First-principles data

According to DFT (r2SCAN), an O atom (bonded to 1 In and 2 Ga; 2.98 Å from the defect) at an O vacancy holding one H (charge +1; as H on metal; the missing O was bonded to 1 Ga and 2 Zn; nearest metals Ga at 1.8 Å, Zn at 2.1 Å, Zn at 2.8 Å, In at 3.1 Å and Ga at 3.7 Å) in amorphous InGaZnO4 of low density (4.75 g/cm³) (remark: not checked against measurements; a learned potential made the glass; without the cell's charged background, about 0.2 eV higher per unit of positive charge; with the core hole its sign may differ) has an initial-state O 1s binding energy relative to the average for oxygen in the defect-free film of 0.39 eV and an O 1s binding energy shift in the initial-state approximation, relative to the same atom without the defect of 0.25 eV.